Formula, Space group, System, Functional, Remark, Result
C54-TiSi2, -, "(001) surface, 12.7 Å film", DFT (r2SCAN), doubtful: it includes the strain energy of another functional's geometry, surface energy 2.0 J/m²
Sn2MgSSe2, P-3m1, "neutral S vacancy, 24-atom cell", DFT (r2SCAN), -, mean outward shift of the defect site's first shell of neighbours -0.091 Å; largest shift of a host atom 0.092 Å